Simulation summary

| crystal | system | functional | remark | result |
|---|---|---|---|---|
| zinc-blende Si₀.₅Ge₀.₅ | B in an interstitial position (Bᵢ), an ordered alloy, net spin 1 μB at charge 0 and 0 μB at charge -1, in a metastable form at charge -1 | HISS | one charge is never the lowest (negative U); a lower electronic state was found; such values missed their lab check | PL band width W(0 K) for hole capture by the -1 state 0.13 eV |
| amorphous In-Ga-Zn oxide (In:Ga:Zn = 3:1:2) | In atom (bonded to 4 O at 2.05 to 2.15 Å), defect-free, quenched sample 1 | HSE06 on r2SCAN geometries | such values missed their lab check, which had only other elements; a learned potential made the glass; the sign means little, as η is near 1 | ¹¹⁵In NMR quadrupolar coupling parameter C_Q 282 MHz |
| amorphous InGaZnO4 of low density (4.75 g/cm³) | Zn atom (bonded to 4 O; 2.51 Å from the defect) at interstitial H (charge +1; as a hydroxyl; nearest metals Ga at 2.4 Å, Zn at 2.5 Å, Zn at 2.7 Å, Zn at 2.7 Å and Zn at 3.2 Å) | HSE06 on r2SCAN geometries | such values missed their lab check; a learned potential made the glass | C_Q(⁶⁷Zn) 25.1 MHz |
| unsupported 5-cation-layer Hf₀.₅Zr₀.₅O₂ (111) slab cleaved from the centrosymmetric orthorhombic Pbcn phase | indexed on a 4.9 × 5.7 × 5.2 Å cell, Hf and Zr in alternate planes, with 2 H2O taken up on each face per 48 Å² cell | r2SCAN+rVV10 | this method missed its lab check | surface energy per unit area (mean of both faces, relative to the crystal and free H2O at 0 K) 0.35 J/m²; ΔE_ads per H₂O vs. the bare slab (exothermic if negative) -1.903 eV |
| the gas-phase dissociative electron attachment e⁻ + RuBr2(CO)2 → RuBr2(CO)⁻ + CO | - | CCSD(T)//ωB97X-D3(BJ) | not checked against measurements | E_th (thermochemical, 0 K) -1.67 eV |
| NH3 adsorbed on β-Si3N4(0001) with 6.0 OH and 6.0 NH per nm² | coverage 0.67 per nm², intact | HSE06-D3//r2SCAN+rVV10 | not checked against measurements; the surface is metastable, as it has a lower form | adsorption energy (negative if bound) -0.67 eV |
| indium gallium oxide (amorphous, 1 In per 1 Ga) | Ga atom (neighbours O at 1.82, 1.84, 1.86 and 2.19 Å; nearest metal Ga at 2.90 Å; 2.09 Å from the defect) at an O vacancy (charge +1; the missing O was bonded to 3 Ga; nearest metals Ga at 1.9 Å, Ga at 2.1 Å, Ga at 2.3 Å, Ga at 3.3 Å and In at 3.4 Å) | LAK on r2SCAN geometries | a learned potential made the glass; the structure isn't a minimum in HSE06; it may ionize in a larger cell; this form is never the stable one in HSE06 | s contribution to the local spin moment in the PAW sphere 0.014 electrons; p contribution to the atom's net spin in its projector augmented-wave (PAW) sphere 0.016 electrons; d-orbital spin population in the atom's PAW sphere 0.005 electrons |
| pristine RuAl(110) | C atom (bonded to 3 H and C) of intact adsorbed acetylacetone (enol), coverage 1.00 per nm² | RPBE ΔSCF on r2SCAN+rVV10 geometries | not checked against measurements | core-level C 1s binding-energy shift (relative to C bonded to 3 H and C in gaseous Hacac, 1.49 Å from its heavy neighbour, after adding the adsorbate-free surface's work function) -1.70 eV |
| Si(111) slab whose topmost Si atoms each carry one H | reaction Si-H* + ZrCl4 → Si-ZrCl3* + HCl (ligand exchange on a hydrogen-ended surface), 1.15 nm² cell | HSE06-D3(BJ)//r2SCAN+rVV10 | not checked against measurements | energy change on reactant adsorption (adsorbed minus separated) -0.59 eV; overall reaction energy ΔE (isolated reactants → isolated products) 1.08 eV; relative energy of the adsorbed product state before desorption (separated reactants = 0) 0.95 eV; volatile by-product desorption energy 0.13 eV |
| hydroxylated (0001) surface of α-Al₂O₃ at a bridging OH coverage of 15.3 nm⁻² | band of the bend of OH bonded to two Al and Mo (the 2nd highest in wavenumber of 4 such; one mode per cell) at the reacting site after the step O-H* + MoOCl4 → O-MoOCl3* + HCl, 1.4 nm² cell | rev-vdW-DF2 | not checked against measurements; the product may have lower forms | out-of-plane IR intensity per cell 45 km/mol |
| bare (110) face of tungsten | reaction SiH3(NiPr2) → SiH3* + NiPr2* (SiH3(NiPr2) = (diisopropylamino)silane) at a full inhibitor layer of butanethiol (bound by BuSH → C4H9* + S* + ½ H2; 2.7 per nm²), 1.48 nm² cell | rev-vdW-DF2//r2SCAN+rVV10 | not checked against measurements; the inhibitors move aside, over an unknown barrier | reaction energy to the adsorbed products, relative to the separated reactants 0.41 eV |
| tetragonal Al₃Zr | r2SCAN structure | LAK + Boltzmann transport with a constant mean free path | the same calculation in r2SCAN missed its lab check; a component's sign depends on the scattering that is assumed | weak-field ordinary Hall coefficient at 295 K with the magnetic field along the a axis -2.09 ×10⁻¹⁰ m³/C; low-field ordinary Hall coeff. (295 K, B ∥ c, n-type negative) 1.24 ×10⁻¹⁰ m³/C; direction-averaged ordinary low-field Hall coefficient R_H at 295 K (negative for electrons) -0.980 ×10⁻¹⁰ m³/C |
| Si(001)-(2×1):Cl with a single C atom directly beneath the reaction site | reaction H2(g) + Cl* → H* + HCl(g) (exchange with a surface group; the two bonds swap partners) at a surface Si atom, 2.36 nm² cell | r2SCAN+rVV10 | not checked against measurements | energy barrier measured from the adsorbed state 1.92 eV; apparent activation energy (TS relative to the separated reactants) 1.89 eV; reverse reaction barrier relative to the adsorbed product state 1.30 eV |
| C-type Y₂O₃ | N on the O site (NO), charge -1, C1 symmetry | HSE06 at r2SCAN's lattice | - | interatomic distance d_N–Y from the defect N, averaged over 4 adjacent Y atoms 2.233 angstrom |
| reaction Ru(PhEt)(chd)* → Ru(cyclo[C(CHCH3)CHCHCHCHCH])(chd)* + H* on Ru(0001) precovered with 10.1 H per nm² | 1.59 nm² cell, PhEt: ethylbenzene, chd: 1,3-cyclohexadiene | RPBE//rev-vdW-DF2 | the search may have missed a lower arrangement of the layer; any barrier to entering the layer is left out | E_TS − E(gas-phase reactant) 1.30 eV |
| α-cristobalite SiO₂(101) surface with 4.9 single silanol groups per nm² | Al atom (bonded to 3 Br, and to O of the surface) of intact adsorbed AlBr3, coverage 0.61 per nm² | HSE06 ΔSCF on r2SCAN+rVV10 geometries | its lab check passed, but had no case like this; its calibration, in a metal, may not carry over | Al 2p3/2 binding energy (referenced to the vacuum level of the adsorbate-free surface, calibrated to one measured line) 80.91 eV |